Simulation summary

Compound & Symmetry & Functional & Formation energy from the elements [eV/atom] \\
\hline
Sr$_{4}$Bi$_{6}$O$_{19}$ & I23 & r²SCAN+rVV10 & -1.65 \\
Mn$_{2}$Al$_{2}$Si & P4/nmm & r²SCAN & -0.28 \\